First-principles data

formula  symmetry  system  method  remark  result
a-InGaZnO₄ functionalized with OH at 6.9 groups/nm²  -  O atom (in C5H8InO3; bonded to C and In; one of 2 alike) of the adsorbed product of the step O-In(acac)2* + H2O → O-In(OH)(acac)* + Hacac (earlier: In(acac)3 binds at O-H and loses acac as Hacac), θ = 0.86 nm⁻²  r²SCAN ΔSCF on r²SCAN+rVV10 geometries  not checked against measurements; one small patch, and a learned potential made the glass; the surface is metastable, as it has a lower form; the product may have lower forms  core-level O 1s binding-energy shift (relative to O bonded to C and In in gaseous In(acac)3) -0.14 eV; initial-state part of the O 1s shift (relative to O bonded to C and In in gaseous In(acac)3) 0.71 eV; final-state (screening) part of the O 1s shift (relative to O bonded to C and In in gaseous In(acac)3) -0.85 eV
initially bare NiAl(110), after adsorbing 17.3 F per nm²  -  0.92 nm² cell  rev-vdW-DF2//r²SCAN+rVV10  a rebuilt layer, which a real surface needn't reach; r2SCAN+rVV10 missed its lab check on level shifts  Φ 5.52 eV; work function change relative to the unmodified surface 0.64 eV
surface reaction CH₃OH_ads → CH₃_ads + OH_ads on tetragonal WSi₂(112), Si termination  -  -  harmonic transition-state theory on RPBE//rev-vdW-DF2  a structure isn't fully relaxed  log10(k1/s⁻¹), forward step, T = 200 °C 6.4; log10(k1/s⁻¹), forward step, T = 300 °C 7.7; log10(k1/s⁻¹), forward step, T = 400 °C 8.6; 300 °C reverse rate constant per site at unit coverages, log10(k/s⁻¹) -13.9; reactive sticking coefficient at 300 °C (log10) -7.2
amorphous In-Ga-Zn-O (In:Ga:Zn = 2:1:3)  -  Zn atom (bonded to 5 O; 3.39 Å from the defect) at interstitial H (charge -1; as a hydroxyl; nearest metals Zn at 2.5 Å, Zn at 2.6 Å, In at 2.7 Å, In at 2.9 Å and Zn at 2.9 Å)  DFT-r2SCAN  such values missed their lab check; a learned potential made the glass; it may ionize in a larger cell; metals trap two of the electrons, and in HSE06 such forms are almost never as stable as charge +1  C_Q(⁶⁷Zn) -27.5 MHz; asymmetry parameter of the nuclear quadrupole interaction 0.53
adsorbed C₂H₄ on fluorinated monoclinic-phase HfO₂(001) with a bridging F density of 7.6 nm⁻²  -  undissociated, 0.95 molecules/nm²  RPBE-D3//r²SCAN+rVV10  not checked against measurements; one of several forms of this termination; the surface is metastable, as it has a lower form  adsorption energy (negative if bound) -0.49 eV
a free-standing (11-20) film of 10 cation layers cut from wurtzite (P63mc) ZnO  -  with 1 HF taken up on each face per 29 Å² cell  r²SCAN+rVV10  not checked against measurements  average bond distance in metal layer 1 counting inward from the surface (mean of top and bottom) 1.924 Å; average bond distance in metal layer 2 counting inward from the surface (mean of top and bottom) 1.969 Å; average bond distance in metal layer 3 counting inward from the surface (mean of top and bottom) 1.970 Å; average bond distance in metal layer 4 counting inward from the surface (mean of top and bottom) 1.970 Å; average bond distance in metal layer 5 counting inward from the surface (mean of top and bottom) 1.969 Å
methylated amorphous SiO₂ as a model for SiOCH, with 2.8 Si–CH₃ nm⁻² and 1.4 OH nm⁻²  -  reaction Ru(tmm)(CO)3 → Ru(tmm)(CO)2* + CO (Ru(tmm)(CO)3 = tricarbonyl(trimethylenemethane)ruthenium) at a full inhibitor layer of butyltrihydroxysilane (bound by Si(nBu)(OH)3 → SiC4H11O3* + H*; 2.8 per nm²), 1.45 nm² surface unit cell, gas-phase pressure of 10 Pa  transition-state theory on optB88-vdW//r²SCAN+rVV10  not checked against measurements; a surface atom is drawn up, over an unknown barrier; an unconfirmed saddle; one patch of a glass that a learned potential made; the slab may have a lower form; with estimated vibrations  base-10 logarithm of the unimolecular rate constant from the adsorbed state in s⁻¹ at 250 °C -6.3
Nd-doped tetragonal (P42/nmc) ZrO₂ with Nd on 12.5% of cation sites and compensating vacancies on 3.12% of O sites  -  fully relaxed, single Zr₂₈Nd₄O₆₂ SQS  DFT-HSE06  not checked against measurements  shortest cell edge in the pseudocubic setting 5.142 Å; intermediate pseudocubic lattice constant 5.145 Å; largest pseudocubic lattice parameter 5.188 Å
gas-phase dissociative electron attachment e⁻ + SnH2(NMe2) → SnH2 + NMe2⁻  -  -  ωB97M-V//ωB97X-D3(BJ)  not checked against measurements  thermodynamic threshold energy at 0 K 1.08 eV
atomic N adsorbed on Mo/N-terminated β-Mo2N(001)  -  -  RPBE//rev-vdW-DF2  the same calculation in rev-vdW-DF2 missed its lab check  formation energy relative to NH₃(g) and H₂(g) 0.00 eV
Mo(CO)₆ adsorbed on a β-Si₃N₄(0001) surface terminated with 6.0 OH nm⁻² and 6.0 NH nm⁻²  -  undissociated, 0.67 molecules/nm²  r²SCAN+rVV10  the surface is metastable, as it has a lower form  deformation energy of the substrate 0.02 eV; E_def(adsorbate) 0.01 eV; interaction energy between the deformed adsorbate and the deformed surface -0.68 eV; dispersion component of the adsorption energy from the nonlocal correlation functional -0.38 eV
zinc-blende GaP  F-43m  vacancy of P, charge 0, spin 1/2, about Cs symmetry, nucleus: Ga with 3 P at 2.38 to 2.48 Å, 3.64 Å from the atom with the most spin  DFT-HSE06  this charge is never the stable one; the isotropic part lacks core polarization  A_iso(⁶⁹Ga) 783 MHz; ⁶⁹Ga anisotropic hyperfine parameter b (A∥ = a + 2b) 24.3 MHz
Si(100) 2×1 with both atoms of every dimer bearing one F  -  etch step (*Si)2SiF2 → the surface without it + SiF2(g) (SiF2 leaving; once the site has reacted with 1 F2), 1.18 nm² surface cell  r²SCAN+rVV10  the saddle may be that of another motion  zero-point-energy contribution to the activation barrier -0.10 eV
bare Ru(0001)  -  reaction [C4H8O3P]H* + RuO4 → [C4H8O3P]ORuO2(OH)* at a full inhibitor layer of butylphosphonic acid (bound by BuPO3H2 → PC4H10O3* + ½ H2; 5.7 per nm²), 1.57 nm² cell, gas at 10 Pa  transition-state theory on optB88-vdW//r²SCAN+rVV10  not checked against measurements; each molecule is taken to wait as the bound ion; the adsorbed precursor is ionized, so this holds only at about one per cell; the reference layer relaxed to a lower form; with estimated vibrations  Arrhenius parameter Ea for the rate constant from the adsorbed state at 250 °C 1.37 eV; base-10 logarithm of the unimolecular rate constant from the adsorbed state in s⁻¹ at 250 °C -1.8
gas-phase reaction Ag(hfac)(thf) → Ag(hfac) + THF  -  hfac: hexafluoroacetylacetonato, thf: tetrahydrofuran  PBE0-D3(BJ)  -  Ag-L bond length in the reactant (L = leaving ligand, bound through O) 2.242 Å; total WMBO to the leaving ligand 0.19; relaxed force constant (1/compliance constant) of the scissile bond 67 N/m; total Bader charge of the departing ligand in the reactant complex 0.09 e; non-ZPE-corrected dissociation energy to fragments in their unrelaxed geometries 91 kJ mol⁻¹
the reaction acac* + CH3OH* → Hacac* + CH3O* on Rh(111)  -  Hacac: acetylacetone (enol), acac: acetylacetonate  harmonic transition-state theory on optB88-vdW//rev-vdW-DF2  the same calculation in rev-vdW-DF2 missed its lab check on barriers; a lower minimum lies just before the saddle  log10 of the forward rate constant in s⁻¹ at 200 °C, per site at unit coverages 9.6; log10 of the forward rate constant in s⁻¹ at 300 °C, per site at unit coverages 9.8; log10 of the forward rate constant in s⁻¹ at 400 °C, per site at unit coverages 10.0
Yb-doped wurtzite AlN with Yb on 4.17% of cation sites  -  fully relaxed, single Al₄₆Yb₂N₄₈ SQS  DFT-HSE06  the same calculation in r2SCAN+rVV10 missed its lab check  ordinary component of the high-frequency dielectric tensor, E ⊥ c 4.23; electronic dielectric constant along [0001] 4.40
amorphous In-Ga-Zn-O (In:Ga:Zn = 2:3:1)  -  O atom (neighbours Zn at 1.97 Å (which has 4 O), In at 2.10 Å (5 O), In at 2.29 Å (7 O), In at 2.34 Å (6 O); 2.83 Å from the defect) at interstitial H (charge -1; as H on metal; nearest metals Ga at 1.6 Å, In at 2.2 Å, Ga at 3.0 Å, Zn at 3.0 Å and Ga at 3.3 Å)  DFT-r2SCAN  not checked against measurements; a learned potential made the glass; usually not the lowest form at this charge; includes a lasting rearrangement of the glass; without the cell's charged background, about 0.2 eV higher per unit of positive charge; with the core hole its sign may differ  initial-state O 1s core-level binding energy shift relative to the O average in the defect-free film -0.91 eV; O 1s binding energy shift without final-state effects, relative to the same atom in the absence of the defect -0.46 eV
Ru_4 cluster on the clean W-terminated WC(0001) surface  -  most favorable adsorption geometry found, cluster unreacted with the surface  DFT-PBEsol  the same calculation in r2SCAN+rVV10 missed its lab check; a larger cell may hold a lower, longer shape  average adatom–adatom binding energy per atom of the cluster, isolated-adatom reference (positive = attractive) 0.24 eV; single-atom removal energy, referenced to an isolated adatom on the surface 0.30 eV; excess energy per atom relative to the bulk metal 0.50 eV; energy released per atom on forming the adsorbed cluster from free gas-phase atoms (positive if exothermic) 7.26 eV; E_2 + E_2 − EN (adsorbed clusters, N the total number of atoms) 0.54 eV
gas-phase reaction Ru(EtCp)Et(CO)2 + H2 → Ru(EtCp)H(CO)2 + C2H6  -  -  ωB97M-V//PBE0-D3(BJ)  not checked against measurements  298 K reaction enthalpy -84.9 kJ mol⁻¹; Gibbs free energy change of the reaction at 298 K and 1 bar -97 kJ mol⁻¹; Gibbs free energy change of the reaction at 500 K and 1 bar -106 kJ mol⁻¹; Gibbs free energy change of the reaction at 700 K and 1 bar -113 kJ mol⁻¹
bare Cu(111) following hydrogen adsorption, 6.1 × 10¹⁴ cm⁻² H added  -  0.66 nm² surface cell  r²SCAN+rVV10  -  number of back bonds broken in the simulation cell 0.0
elementary step MoO₂F* + * → MoOF* + O* on Mo(111)  -  -  rev-vdW-DF2  -  molybdenum-oxygen distance in the activated complex (bond being broken) 3.43 Å; abs(ν_imag) at the TS, rigid slab 67 cm⁻¹; net Bader charge of the adsorbate at the transition state -1.94 e; ZPE correction to the forward barrier -0.02 eV
clean W(110) surface  -  reaction SiMe3(NMe2) → SiMe3* + NMe2* (SiMe3(NMe2) = (dimethylamino)trimethylsilane), 1.13 nm² supercell  rev-vdW-DF2//r²SCAN+rVV10  not checked against measurements  energy change of reaction from isolated reactants to adsorbed products -2.18 eV
InP  -  substitutional La on the In site, neutral point defects, number density 1·10²⁰ cm⁻³  PBEsol (partly with r²SCAN force constants) + T-matrix and Boltzmann transport  the same calculation in r2SCAN missed its lab check; from a small supercell, whose images affect the defect strongly  relative decrease in lattice thermal conductivity κL at 300 K 68 %; extra thermal resistivity at T = 300 K 41 m K/kW